DFT-r2SCAN run on Ca₇CdO₁₆ in P1, (011) facet finished: surface energy = 0.70 J/m2
DFT-r2SCAN run on Hg₃BeTe₄ (mercury beryllium telluride) in P4̄3m, (100) facet finished: surface energy = 0.16 J/m2
DFT-r2SCAN run on C40 tantalum disilicide in P6₄22, (101̄0) facet finished: surface energy = 2.40 J/m2
DFT-r2SCAN run on CaTi₂SnO₆ (calcium titanium tin oxide) in Amm2, (001) facet (remark: may be polar) finished: surface energy = 1.07 J/m2
DFT-r2SCAN run on CuZn₇Sn₈As₁₆ (copper zinc tin arsenide) in I4̄, (213) facet finished: surface energy = 0.74 J/m2
DFT-r2SCAN run on Fe-Ga compound FeGa₄ in Im3̄m, (100) facet finished: surface energy = 1.31 J/m2
DFT-r2SCAN run on RuIr₈As₂₃ (ruthenium iridium arsenide) in Pm, (010) facet finished: surface energy = 1.16 J/m2
DFT-r2SCAN run on Ni3CoO6 in R-3, (0001) surface finished: surface energy = 1.16 J/m2